DFT results

At the DD-PBE0 on HSE06 geometries level, the vacancy–Sc complex (v_N–Sc_Ga) in gallium(III) nitride (GaN) (charge -1, spin 1, about Cs symmetry) (remark: the ground state is unsure) shows a net spin on all the Ga atoms of 0.93 electrons, a net spin on all the N atoms of 0.59 electrons and a net spin on all the Sc atoms of 0.48 electrons.
At the r2SCAN on HSE06 geometries level, a substitutional Mo impurity at the Ga site in β-gallia (charge 0, spin 3/2, on the Ga site with 6 O at a mean 2.00 Å, about Cs symmetry) shows a net spin on all the Ga atoms of 0.08 electrons, a net spin on all the Mo atoms of 2.42 electrons and a net spin on all the O atoms of 0.51 electrons.
According to DD-PBE0 on HSE06 geometries, a substitutional W impurity at the Ga site in gallium(III) phosphide (GaP) (charge +1, spin 1, about Td symmetry) has a net spin on all the Ga atoms of 0.34 electrons, a net spin on all the P atoms of 0.27 electrons and a net spin on all the W atoms of 1.39 electrons.